DFT results

We ran DFT (LDA) on a two-dimensional (2D) nanosheet of titanium(IV) sulfide (TiS2) [P63mc] (2-layer-thick film) and found that its near-Fermi-level density of states (DOS, window half-width ≈ 0.2 eV) is 0.204 states/eV per atom.

We ran DFT-HSE06 on the (100) surface plane of SrRuSi3 [I4mm] (4.2 Å slab) and found that its near-Fermi-level density of states (DOS, window half-width ≈ 0.2 eV) is 0.534 states/eV per atom.

We ran DFT-PBEsol on the (110) surface of CaPtAl4 [Cmcm] (4.0 Å film) (remark: doubtful) and found that its near-Fermi-level density of states (DOS, window half-width ≈ 0.2 eV) is 0.587 states/eV per atom.

We ran DFT-r2SCAN on the (100) surface plane of SrIr2In2 [I4/mmm] (6.7 Å slab) and found that its near-Fermi-level density of states (DOS, window half-width ≈ 0.2 eV) is 0.414 states/eV per atom.

When the (110) surface plane of ScZrRh2 [Fm-3m] (4.6 Å slab) is calculated with HSEsol, the near-Fermi-level density of states (DOS, window half-width ≈ 0.2 eV) is 0.557 states/eV per atom.

When the (001) surface of Ba2SnBi2 [Immm] (5.1 Å film) is calculated with HISS, the near-Fermi-level density of states (DOS, window half-width ≈ 0.2 eV) is 0.852 states/eV per atom.

We ran LDA+SOC on a (110)-oriented slab of Ti2MoAl (thickness ≈ 14 Å, Ta substituted for the outermost Ti) and found that its near-Fermi-level density of states (DOS, window half-width ≈ 0.2 eV) is 0.729 states/eV per atom.

When TiNb2Mo3 [Amm2] is calculated with TM, the near-Fermi-level density of states (DOS, window half-width ≈ 0.2 eV) is 0.999 states/eV per atom.

We ran DFT-HSE06 on the (001) surface plane of Zr2N [I41/amd] (4.8 Å slab) and found that its near-Fermi-level density of states (DOS, window half-width ≈ 0.2 eV) is 0.492 states/eV per atom.

When yttrium monocarbide (YC) [C2/m] is calculated with HSE12s, the near-Fermi-level density of states (DOS, window half-width ≈ 0.2 eV) is 0.530 states/eV per atom.

When the (101) surface of V5Mo4Rh [P4/mmm] (8.9 Å film) is calculated with DFT-HSE06, the near-Fermi-level density of states (DOS, window half-width ≈ 0.2 eV) is 0.521 states/eV per atom.

When RhNiCu4 [P4/mmm] is calculated with PBEsol+SOC, the near-Fermi-level density of states (DOS, window half-width ≈ 0.2 eV) is 0.824 states/eV per atom.

When the (100) surface of V2Pd [P4/nmm] (7.4 Å film) is calculated with DFT-PBEsol, the near-Fermi-level density of states (DOS, window half-width ≈ 0.2 eV) is 1.277 states/eV per atom, the spin polarization P close to the Fermi level is 1.53 % and the largest local magnetic moment (spin contribution) is 0.966 μB.

We ran DFT-PBEsol on the (110) surface plane of Ti4AgZn [P4/mmm] (4.2 Å slab) and found that its near-Fermi-level density of states (DOS, window half-width ≈ 0.2 eV) is 1.490 states/eV per atom.

When TiBi2 [I4/mcm] is calculated with optB86b-vdW, the near-Fermi-level density of states (DOS, window half-width ≈ 0.2 eV) is 0.603 states/eV per atom.

We ran DFT-PBEsol on a (10-10)-oriented slab of Hf6ZnSn2 (≈13-Å-thick layer with the outermost Sn substituted by Pb, indices in the ordered crystal's lattice basis) (remark: doubtful: the average over energy may be far from the value at the Fermi level itself, and can even change the other way) and found that its near-Fermi-level density of states (DOS, window half-width ≈ 0.2 eV) is 1.056 states/eV per atom.

When the (100) surface plane of orthorhombic VIr (11.5 Å slab) is calculated with HSE12s, the near-Fermi-level density of states (DOS, window half-width ≈ 0.2 eV) is 0.609 states/eV per atom.

We ran DFT-r2SCAN on a (001)-oriented slab of Y5GeTe4 (thickness ≈ 9 Å, Lu substituted for the outermost Y) and found that its near-Fermi-level density of states (DOS, window half-width ≈ 0.2 eV) is 0.412 states/eV per atom.

When the (100) surface plane of BaPd2P4 [I4/mmm] (13.6 Å slab) is calculated with DFT-PBEsol, the near-Fermi-level density of states (DOS, window half-width ≈ 0.2 eV) is 0.202 states/eV per atom.

When a (001)-oriented slab of Sc2NiAl4Si2 (thickness ≈ 9 Å, indices referred to the ordered cell) is calculated with DFT-HSE06, the near-Fermi-level density of states (DOS, window half-width ≈ 0.2 eV) is 0.489 states/eV per atom.

When the (010) surface plane of ScAu5 [C2/m] (8.1 Å slab) is calculated with MS1, the near-Fermi-level density of states (DOS, window half-width ≈ 0.2 eV) is 0.445 states/eV per atom.

When a (001)-oriented slab of TiTa2W8 (≈14-Å-thick layer with the outermost W substituted by Mo, indices in the ordered crystal's lattice basis) is calculated with HSEsol, the near-Fermi-level density of states (DOS, window half-width ≈ 0.2 eV) is 0.545 states/eV per atom.

When the (100) surface plane of Co4Ni [C2/m] (10.6 Å slab) is calculated with MS0, the near-Fermi-level density of states (DOS, window half-width ≈ 0.2 eV) is 0.607 states/eV per atom, the spin polarization P close to the Fermi level is -52.95 % and the largest local magnetic moment (spin contribution) is 1.904 μB.

When a (001) film of La3Ga2Ge4 (about 8 Å thick (on the ordered crystal's own axes), with Sn for the outermost Ga) is calculated with DFT-PBEsol, the near-Fermi-level density of states (DOS, window half-width ≈ 0.2 eV) is 0.398 states/eV per atom.